Simulation summary

wolfram (W) (space group Im-3m), substitutional Mo on the W site at the 1/2⟨111⟩ screw dislocation, Burgers vector 1/2⟨111⟩, line along ⟨111⟩, one defect per 8.2 Å of line by GGA-PBEsol => distance from Mo to its nearest atom (in the bulk) 2.73 Å, Löwdin charge of Mo (in the bulk) 0.15 e